Computed values

compound & space group & system & method & remark & result \\
\hline
In-Ga-Zn oxide (amorphous, 4:2:3 metal atomic ratio) & - & 24 Zn atoms, sample 6, generated by quenching, no defect introduced & LAK on r2SCAN geometries & such values missed their lab check; a learned potential made the glass & mean size of the quadrupole coupling C_Q of ⁶⁷Zn (over all) 23.2 MHz; mean size of the quadrupole coupling C_Q of ⁶⁷Zn (over the 18 bonded to 4 O) 23.9 MHz; mean size of the quadrupole coupling C_Q of ⁶⁷Zn (over the 6 bonded to 5 O) 21.3 MHz \\
alpha-WB & I41/amd & - & rev-vdW-DF2 & - & energy of a Cmcm structure above this one 0.013 eV/atom \\
the gas-phase dissociative electron attachment e⁻ + SiO(OH)2 → SiO(OH) + OH⁻ & - & - & r2SCAN-D4//ωB97X-D3(BJ) & not checked against measurements & thermochemical threshold energy at 0 K 3.57 eV \\
(2×1) Si(100) with H on every dimer atom, one each, after 5.1 nm⁻² of the H is displaced by F & - & removal of one surface atom as SiF4(g), A = 1.18 nm² per surface cell & RPBE//r2SCAN+rVV10 & not checked against measurements; an upper bound & removal energy (at the easiest site found, with any ligands taken from the surface) 3.61 eV \\
clean Si(001)-(2×1) with its surface layer replaced by Ge & - & reaction Te (adatom) + Ge (top layer) → Te (top layer) + Ge (adatom) (an adatom's exchange into the top layer), lateral cell area of 2.36 nm² & transition-state theory on r2SCAN+rVV10 & not checked against measurements & log10 of the rate constant of crossing the barrier in s⁻¹ (400 °C) 4.5; log10 of the rate constant of crossing the barrier in s⁻¹ (600 °C) 6.4; log10 of the rate constant of crossing the barrier in s⁻¹ (800 °C) 7.6; log10 of the rate constant of crossing the barrier in s⁻¹ (1000 °C) 8.5 \\
pair of neutral Na and Ni atoms in vacuum & - & lowest-lying electronic state obtained & scalar-relativistic r2SCAN & - & highest occupied orbital energy (0.15 Å apart) -2.00 eV; highest occupied orbital energy (0.2 Å apart) -2.34 eV; highest occupied orbital energy (0.25 Å apart) -2.35 eV; highest occupied orbital energy (0.3 Å apart) -5.61 eV; highest occupied orbital energy (0.35 Å apart) -5.21 eV; highest occupied orbital energy (0.4 Å apart) -4.79 eV \\
F occupying the oxygen site in a-InGaZnO$_{4}$ cooled from the melt at 270 K/ps & - & charge -1, as a fluoride ion, with two electrons trapped near it, with F bonded to Zn at 1.99 Å, Zn at 2.13 Å, Zn at 2.22 Å, In at 2.64 Å & r2SCAN & a learned potential made the glass & highest harmonic wavenumber of the defect's atoms, with the host held 359 cm-1; Bader charge of that F -0.80 e \\
reaction Al(acac)(CH3)* → Al(acac)* + CH3* on Co(0001) & - & acac: acetylacetonate & harmonic transition-state theory on r2SCAN+rVV10//rev-vdW-DF2 & the same calculation in rev-vdW-DF2 missed its lab check on barriers & log10 of the forward rate constant in s⁻¹ (200 °C) 1.8; log10 of the forward rate constant in s⁻¹ (300 °C) 3.7; log10 of the forward rate constant in s⁻¹ (400 °C) 5.0; log10 of the backward rate constant in s⁻¹ (300 °C, per site at unit coverages) 1.5 \\
antipolar orthorhombic (Pbca) HfO2 with Si on 6.25% of the cation sites & - & clamped to the polar phase's (111) plane at +2% biaxial strain, in its own lowest orientation, one quasi-random Hf30Si2O64 cell & r2SCAN+rVV10 & - & volume per cation site 33.42 Å³; mean in-plane stress (positive if tensile) 8.2 GPa \\
Rh(211) (stepped surface) with Cu on one top-plane Rh site & - & - & RPBE on rescaled rev-vdW-DF2 geometries & the same calculation in rev-vdW-DF2 missed its lab check on pure metals & substitution energy (Cu taken from solid Cu, Rh returned to solid Rh) -0.33 eV; segregation energy (from the like site 4.5 Å deep, negative if this site is favored) -0.70 eV \\
α-AlF3(01-12) at its sixfold site & - & ligand transfer F* + SiCl4 → Cl* + SiFCl3, which hands Cl to a top Al atom (originally bonded to 6 F; already with 2 Cl in place of as many F), 1.92 nm² cell & RPBE//r2SCAN+rVV10 & not checked against measurements & adsorption energy before reaction (negative if bound) 0.41 eV \\
ζ-Fe2N-type vanadium hemicarbide & - & structure optimized with r2SCAN, axes chosen so that b > c > a & PBEsol + Boltzmann transport with a constant mean free path & the same calculation in r2SCAN missed its lab check & apparent carrier density from the size of the mean Hall coefficient at 295 K 1.30 ×10²² cm⁻³; Hall mobility at 295 K per nm of mean free path 2.61 cm²/(V s) \\
an isolated pair of neutral Rh and Bi atoms & - & lowest electronic state found, head-on collision, by centre-of-mass energy & scalar-relativistic MP2 & not checked against measurements; lacks spin-orbit coupling, which matters here & distance of closest approach (at 30 eV) 1.522 Å; distance of closest approach (at 100 eV) 1.267 Å \\
c-boron nitride & - & boron monovacancy, charge 0, spin 3/2, about Td symmetry, nucleus: B with 4 N at 1.56 Å, 3.85 Å from the atom with the most spin, mean of 12 alike & HSE06 & in a test radical the isotropic part was over 25% off the all-electron value & principal ¹¹B hyperfine value (smallest in size) 0.10 MHz; principal ¹¹B hyperfine value (middle in size) 0.16 MHz; principal ¹¹B hyperfine value (largest in size) 1.00 MHz; core-polarization part of the isotropic ¹¹B hyperfine coupling -0.12 MHz \\
bcc W(110) with a thin Al$_{2}$O$_{3}$ capping layer made by melt-quenching & - & overlayer of 48 atoms/nm², configurational average (n = 2), 114 Å² surface supercell & PBEsol + spin-orbit coupling + Boltzmann transport & the same calculation in r2SCAN missed its lab check; a learned potential made the layer & diffuseness 1 - p of electron scattering (share of drift momentum lost, 0 if specular) 0.570; added resistivity times thickness per surface of a thick film (averaged over current directions) 8.99 μΩ cm nm; added resistivity times thickness per surface of a thick film (current along [001]) 9.94 μΩ cm nm; added resistivity times thickness per surface of a thick film (current along [1-10]) 8.04 μΩ cm nm \\
the reaction Ti(HI)N* → TiN* + HI* on N/Ti-terminated TiN(100) & - & - & harmonic transition-state theory on optB88-vdW//rev-vdW-DF2 & the same calculation in rev-vdW-DF2 missed its lab check on barriers & log10 of the forward rate constant in s⁻¹ (200 °C) 8.9; log10 of the forward rate constant in s⁻¹ (300 °C) 9.6; log10 of the forward rate constant in s⁻¹ (400 °C) 10.1; log10 of the backward rate constant in s⁻¹ (300 °C, per site at unit coverages) 12.9 \\